DFT results

monoclinic hafnium(IV) oxide in P2$_1$/c, no. 14, pair made of Lu incorporated on the Hf sublattice and F incorporated on the O sublattice, charge -1, spin 1/2, on the O site with 3 Hf at a mean 2.08 Å, about C1 symmetry, nucleus: Lu with 6 O at 2.14 to 2.32 Å and 1 F at 2.23 Å, part of the defect, 4.22 Å from the atom with the most spin; DFT-HSE06 (remark: the isotropic part lacks core polarization); smallest in absolute value of the three ¹⁷⁵Lu principal hyperfine couplings 0.07 MHz; principal ¹⁷⁵Lu hyperfine value (middle in size) -0.30 MHz; principal ¹⁷⁵Lu hyperfine value (largest in size) -0.38 MHz